ZnO [P6₃mc, hexagonal], Sn_Zn at the perfect basal screw dislocation, Burgers vector 1/3⟨11-20⟩, line along ⟨11-20⟩, core structure: shuffle set, in the middle of a six-membered ring, one defect per 12.9 Å of line by r²SCAN -> distance from Sn to its nearest atom (in the bulk, charge +2) 1.97 Å, Löwdin charge of Sn (in the bulk, charge +2) 1.56 e